According to DFT (PBEsol), Zn5CdSiO8 in No. 71 has a heat of formation of -1.60 eV per atom. According to rMS-RPBEl, HfZr5C6 in No. 12 has a calculated Eg of 0.00 eV.